- individual Ta atom on an uncovered GaAs(110) substrate, adsorbate–surface reactions permitted: r2SCAN+rVV10 (remark: this method missed its lab check; it reacts with the surface, and a lower structure may well be missing) energy gain on adsorption of an isolated atom, E(slab) + E(free atom) − E(adatom/slab) 5.32 eV